amorphous InGaZnO4 (cooled at 3 K/ps), O atom (bonded to 2 In, 1 Ga and 1 Zn; 3.69 Å from the defect) at an O vacancy (charge +2; the missing O was bonded to 3 In; nearest metals In at 1.9 Å, In at 2.3 Å, In at 2.3 Å, Ga at 3.0 Å and Ga at 3.5 Å) by HSE06 on r2SCAN geometries (remark: such values missed their lab check; a learned potential made the glass) -> electric quadrupole coupling constant C_Q of the O-17 nucleus 2.31 MHz